Computed values

Compound; Symmetry; Case; Method; Remark; Calculated band gap [eV]; experiment
Al2CoTa; P4/mmm; (110)-oriented surface, 6.0 Å thick film; r2SCAN; -; 0.00; -
Gd2S3-type scandium(III) oxide; -; (100)-oriented surface, 11.2 Å thick film; PBEsol; -; 2.61; bulk Sc2O3 (Ia-3): band gap 5.9 eV (single crystal)
LiAlH4; I41/a; (001) surface, 13.0 Å film; HSEsol; -; 5.16; -
CrSb3S8; R-3m; -; r2SCAN; -; 0.00; -
Au3Lu; -; thin film exposing the (100) face, ≈7 Å thick, Au → Pd substitution at the outermost Au sites; PBEsol; -; 0.00; -
Zn4Se3Te; I-42m; -; HSE06; -; 2.18; -
AlGaSSe2; Cc; -; HSE06; -; 3.26; -
Sn3Si2; Imm2; -; N12; -; 0.00; -
MgCaSrPSb; Cmc2_1; -; HSE06; -; 1.48; -
TiGaAl; I41/amd; -; SG4; -; 0.00; -
SrMnNiGe2; I-4m2; (100) surface, 6.2 Å film; HSE06; -; 0.00; -
FeGdC2; Amm2; (010)-oriented surface, 13.5 Å thick film; r2SCAN; -; 0.00; -
AgCu3Ca4Te4F4; I-42m; -; SOGGA; -; 1.40; -
In3P2Sb; Cm; -; HSE06; -; 0.45; -
SrMgAg; -; (100) film, about 9 Å thick (on the ordered crystal's own axes), with Cu for the outermost Ag; r2SCAN; -; 0.00; -
LiSi2As3; Imm2; -; HSE06; -; 0.68; -
SnAuPd3; C2/c; (001)-oriented surface, 4.6 Å thick film; r2SCAN+SOC; -; 0.00; -
SnAg3Mg4; R-3m; (11-20)-oriented surface, 7.1 Å thick film; HSEsol; -; 0.00; -
MgTl2SiTeSe3; Cm; -; HSE06; -; 1.43; -
Pt3Zn2; -; (0001) film, about 11 Å thick ({111} on the underlying cubic axes), with Rh for the outermost Pt; PBEsol+DMFT; -; 0.00; -
Co2CaSi2; I4/mmm; -; HSE06; -; 0.00; -
ZnAgPtSc; -; thin film exposing the (110) face, ≈9 Å thick, Ag → Cd substitution at the outermost Ag sites; LDA; -; 0.00; -
Ca2ScPd3; -; (101) film, about 10 Å thick (on the ordered crystal's own axes), with La for the outermost Ca; HSE06; -; 0.00; -
CdSb2; P-3m1; -; HSE06; -; 0.00; -
Al2Ni2Co; R-3m; (10-11)-oriented surface, 9.1 Å thick film; HSE06; -; 0.00; -
Cs2SiH2F4; C2/m; -; N12-SX; -; 7.34; -
V2TaNa9Te12; P3m1; -; HSE06; -; 1.01; -
CoNiAs; Pnma; (010) surface, 5.2 Å film; r2SCAN; -; 0.00; -
Mg4Ir2GeSi; P-6m2; (11-20) surface, 4.2 Å film; HSE06; -; 0.00; -
Mo2TaC2; C2/m; -; HSE06; -; 0.00; -
GaFeV2; Ama2; (110)-oriented surface, 5.6 Å thick film; r2SCAN; doubtful; 0.00; -
PrKS2; R-3m; (11-20)-oriented surface, 4.1 Å thick film; HSEsol; -; 3.91; -